1. orthorhombic Rb3K3OSe2 (space group Fmm2): PBEsol reciprocal of the direction-averaged inverse hole effective mass 0.705 m0